According to transition-state theory on ωB97M-V//r²SCAN+rVV10, BCl3 adsorbed on amorphous SiO2 with 4.1 OH/nm² (1.45 nm² supercell) (remark: not checked against measurements; one patch of a glass that a learned potential made; the slab has a lower form) has an Arrhenius Ea for molecular desorption at 250 °C of 0.74 eV, a 150 °C rate constant for desorption as the intact molecule, as log10(k/s⁻¹) of 8.4, a 250 °C rate constant for desorption as the intact molecule, as log10(k/s⁻¹) of 10.1, a 350 °C rate constant for desorption as the intact molecule, as log10(k/s⁻¹) of 11.3 and a 450 °C rate constant for desorption as the intact molecule, as log10(k/s⁻¹) of 12.1.